Simulation summary

formula  symmetry  system  method  remark  result
amorphous In-Ga-Zn oxide (In:Ga:Zn = 4:2:3)  -  Zn atom (bonded to 4 O and 1 H; to 4 O without the defect; 1.96 Å from the defect) at interstitial H (charge -1; as H on metal; nearest metals Ga at 1.6 Å, Zn at 2.0 Å, In at 2.7 Å, Zn at 3.0 Å and Zn at 3.3 Å)  r2SCAN meta-GGA  not checked against measurements; a learned potential made the glass; usually not the lowest form at this charge; without the cell's charged background, about 0.2 eV higher per unit of positive charge; with the core hole its sign may differ  initial-state Zn 1s binding-energy shift (relative to its element's mean in the defect-free film) 0.37 eV; initial-state Zn 1s binding-energy shift (relative to the same atom without the defect) -0.29 eV
tetragonal tungsten disilicide  I4/mmm  C11b structure, under a constant hydrostatic pressure of 4 GPa, in tension along [100], other stresses relaxed, stress and strain counted from the hydrostatic state  r2SCAN meta-GGA  past the first instability in r2SCAN  strain enthalpy (at 15% tensile strain) 297.9 meV/atom; strain enthalpy (at 16.2% tensile strain) 338.9 meV/atom; strain enthalpy (at 17.5% tensile strain) 378.3 meV/atom
gas-phase dissociative ionization e⁻ + GaMe2(SMe) → GaMe2⁺ + SMe + 2 e⁻  -  -  ωB97M-V//ωB97X-D3(BJ)  not checked against measurements  thermochemical threshold energy at 0 K 9.44 eV
B20 CoSi  P213  Hf on Co's site  RPBE  not checked against measurements  relaxation volume 17.0 Å³; slope of the formation energy with tensile biaxial strain in the (001) plane -266 meV/%; slope of the formation energy with tensile strain under uniaxial stress along [100] -95 meV/%